When NaPbIrH6 (sodium lead iridium hydride) [No. 216] is calculated with HISS, the electron effective mass is 0.49 m0. We ran DFT-LDA on a neutral Br vacancy in TlGeSbBr6 [P312] (27-atom cell) and found that its net μ_spin per cell is 0.999 Bohr magnetons and its max. atomic spin moment m_s is 0.276 Bohr magnetons. We ran HSE06 hybrid DFT on the (100) surface of SrAu3Si2 [C2/m] (14.6 Å film) and found that its E_vac − E_F is 3.7 eV. When the (10-10) surface of Sc3Pd2Zn3 [P-62m] (11.9 Å film) is calculated with DFT (PBEsol), the N(E) within ~0.2 eV of E_F is 0.835 states/eV per atom. We ran DFT-LDA on intermetallic Mn2Zn5Ga [No. 55] and found that its N(E) within ~0.4 eV of E_F is 0.438 states/eV per atom, its spin polarisation in the vicinity of the Fermi level is -15.45 % and its max. atomic spin moment m_s is 2.952 Bohr magnetons. We ran PBEsol+DMFT on substitutional Co on the Hg site (Co_{Hg}) in cinnabar-type HgO (with 8.33% cobalt) and found that its maximum PM-phase persistent d-shell moment is 2.841 Bohr magnetons and its max. d-shell μ_inst is 2.873 Bohr magnetons. We ran PET-OMat-S (machine-learned potential) on the (110) surface of NpS [Fm-3m] (9.6 Å film) and found that its surface formation energy is 1.2 J/m². When Zn substituting for Ag in Mg2La3Ag [P4/mmm] (1 in 4) is calculated with v2-sregTM, the N(E) within ~0.4 eV of E_F is 1.079 states/eV per atom.